crystal, symmetry, system, functional, remark, result
orthorhombic TiSi2, "Fddd, #70", "freestanding 1.7 nm thick membrane with (001) surface orientation, made, axes chosen so that a < b < c, slab of 8 atomic layers, ordered F overlayer adsorbed on top at a coverage of 5.1 nm⁻², at 300 K, current in the [1-10] direction, from atomic-sphere projections", r2SCAN, -, "G_ads/G_total (ballistic, adsorbed F) 0.7 %; layer-resolved ballistic conductance fraction (layer 1 from the top, mixed Ti–Si plane) 10.6 %; layer-resolved ballistic conductance fraction (layer 2 from the top, mixed Ti–Si plane) 12.1 %; layer-resolved ballistic conductance fraction (layer 3 from the top, mixed Ti–Si plane) 11.7 %; layer-resolved ballistic conductance fraction (layer 4 from the top, mixed Ti–Si plane) 11.3 %; layer-resolved ballistic conductance fraction (layer 5 from the top, mixed Ti–Si plane) 11.8 %"
CoSi, P213, "free-standing 2.41 nm thick (100) film, 44 atomic layers, both faces Co/Si-terminated and cut 0.87 Å above the next Co/Si layer, 300 K, current along the more conductive in-plane <100> axis, by projection on atomic spheres", r2SCAN, "magnetic here, unlike the bulk, perhaps spuriously; functionals differ widely on its moments", proportion of the total ballistic conductance G_bal in atomic plane 1 from the top (a plane of cobalt) 3.3 %; proportion of the total ballistic conductance G_bal in atomic plane 2 from the top (a plane of silicon) 0.7 %; proportion of the total ballistic conductance G_bal in atomic plane 3 from the top (a plane of silicon) 1.0 %; proportion of the total ballistic conductance G_bal in atomic plane 4 from the top (a plane of cobalt) 7.2 %; proportion of the total ballistic conductance G_bal in atomic plane 5 from the top (a plane of cobalt) 4.0 %; proportion of the total ballistic conductance G_bal in atomic plane 6 from the top (a plane of silicon) 0.3 %
tetragonal MoSi2, "I4/mmm, #139", "isolated [110] nanowire with a diameter of 1.65 nm, made, wire stoichiometry Mo24Si48, 72-atom 1D unit cell, axial current, 300 K, resolved by projection on spheres around the atoms", r2SCAN, the k-mesh may miscount a channel, "ballistic conductance projected onto the under-coordinated atoms, normalised to the total 78.0 %"
cubic Cu, "Fm-3m, #225", "freestanding 0.72 nm thick membrane with (100) surface orientation, made, 4 atomic layers thick, top surface covered by an ordered fluorine overlayer at 7.8 atoms nm⁻², T = 300 K, current ∥ [011], from atomic-sphere projections", r2SCAN, -, "G_ads/G_total (ballistic, adsorbed F) 2.8 %; fraction of the ballistic conductance carried by layer 1 from the top 25.1 %; fraction of the ballistic conductance carried by layer 2 from the top 22.5 %; fraction of the ballistic conductance carried by layer 3 from the top 25.3 %; fraction of the ballistic conductance carried by layer 4 from the top 24.3 %"
cubic CoSi2, "Fm-3m, #225", "freestanding 0.61 nm thick membrane with (111) surface orientation, made, 6 atomic planes, both surfaces ending in Si 0.77 Å above the adjacent Co plane as cut, ordered N overlayer adsorbed on the upper surface at 8.2 atoms nm⁻², current in the [10-1] direction at 300 K, from atomic-sphere projections", r2SCAN, the adsorbed layer is unstable against desorbing as molecules, "G_ads/G_total (ballistic, adsorbed N) 8.7 %; proportion of the total ballistic conductance G_bal in atomic plane 1 from the top (a plane of silicon) 5.1 %; proportion of the total ballistic conductance G_bal in atomic plane 2 from the top (a plane of cobalt) 28.9 %; proportion of the total ballistic conductance G_bal in atomic plane 3 from the top (a plane of silicon) 4.0 %; proportion of the total ballistic conductance G_bal in atomic plane 4 from the top (a plane of silicon) 4.4 %; proportion of the total ballistic conductance G_bal in atomic plane 5 from the top (a plane of cobalt) 42.1 %"
cubic Ir, "Fm-3m, #225", "freestanding 1.16 nm thick membrane with (100) surface orientation, made, 6 atomic layers thick, top surface covered by an ordered fluorine overlayer at 6.7 atoms nm⁻², T = 300 K, current ∥ [011], from atomic-sphere projections", r2SCAN, -, fraction of the ballistic conductance carried by layer 6 from the top 19.4 %
hexagonal Ru, "P6_3/mmc, #194", "isolated [0001] nanowire with a diameter of 0.99 nm, made, longitudinal transport at 300 K, 24 atoms per period, from projections onto atom-centered spheres", r2SCAN, "magnetic here, unlike the bulk, perhaps spuriously; functionals differ widely on its moments", "ballistic conductance projected onto the under-coordinated atoms, normalised to the total 80.0 %"
orthorhombic NiSi, "Pnma, #62", "freestanding 1.84 nm thick membrane with (010) surface orientation, made, 11 atomic layers thick, top surface covered by an ordered oxygen overlayer at 3.5 atoms nm⁻², T = 300 K, current ∥ [100], from atomic-sphere projections", r2SCAN, -, "layer-resolved ballistic conductance fraction (layer 6 from the top, mixed Ni–Si plane) 9.3 %; layer-resolved ballistic conductance fraction (layer 7 from the top, mixed Ni–Si plane) 9.2 %; layer-resolved ballistic conductance fraction (layer 8 from the top, mixed Ni–Si plane) 8.9 %; layer-resolved ballistic conductance fraction (layer 9 from the top, mixed Ni–Si plane) 8.6 %; layer-resolved ballistic conductance fraction (layer 10 from the top, mixed Ni–Si plane) 9.2 %; layer-resolved ballistic conductance fraction (layer 11 from the top, mixed Ni–Si plane) 11.9 %"
tetragonal CuAl2, "I4/mcm, #140", "freestanding 1.84 nm thick membrane with (110) surface orientation, made, 17-layer slab, Al-terminated on both sides, outermost Al–Al interlayer spacing 1.35 Å before relaxation, ordered N adlayer on the top surface at 4.9 atoms/nm², transport along [001] at 300 K, projected onto atomic spheres", r2SCAN, -, proportion of the total ballistic conductance G_bal in atomic plane 12 from the top (a plane of aluminum) 2.8 %; proportion of the total ballistic conductance G_bal in atomic plane 13 from the top (a plane of aluminum) 5.4 %; proportion of the total ballistic conductance G_bal in atomic plane 14 from the top (a plane of aluminum) 2.4 %; proportion of the total ballistic conductance G_bal in atomic plane 15 from the top (a plane of copper) 12.9 %; proportion of the total ballistic conductance G_bal in atomic plane 16 from the top (a plane of aluminum) 2.2 %; proportion of the total ballistic conductance G_bal in atomic plane 17 from the top (a plane of aluminum) 5.1 %
cubic NiAl, "Pm-3m, #221", "freestanding 0.61 nm thick membrane with (110) surface orientation, made, 3 atomic layers thick, top surface covered by an ordered chlorine overlayer at 8.6 atoms nm⁻², T = 300 K, current ∥ [001], from atomic-sphere projections", r2SCAN, the adsorbed atoms are so close that they probably repel and overlap, "G_ads/G_total (ballistic, adsorbed Cl) 3.1 %; layer-resolved ballistic conductance fraction (layer 1 from the top, mixed Al–Ni plane) 31.1 %; layer-resolved ballistic conductance fraction (layer 2 from the top, mixed Al–Ni plane) 31.5 %; layer-resolved ballistic conductance fraction (layer 3 from the top, mixed Al–Ni plane) 34.3 %"
cubic IrAl, "Pm-3m, #221", "freestanding 3.03 nm thick membrane with (111) surface orientation, made, 35-atomic-layer slab, Al termination on both surfaces, 300 K, current ∥ [10-1], atomic-sphere projection", r2SCAN, -, proportion of the total ballistic conductance G_bal in atomic plane 7 from the top (a plane of aluminum) 0.3 %; proportion of the total ballistic conductance G_bal in atomic plane 8 from the top (a plane of iridium) 4.7 %; proportion of the total ballistic conductance G_bal in atomic plane 9 from the top (a plane of aluminum) 0.2 %; proportion of the total ballistic conductance G_bal in atomic plane 10 from the top (a plane of iridium) 4.2 %; proportion of the total ballistic conductance G_bal in atomic plane 11 from the top (a plane of aluminum) 0.2 %; proportion of the total ballistic conductance G_bal in atomic plane 12 from the top (a plane of iridium) 4.0 %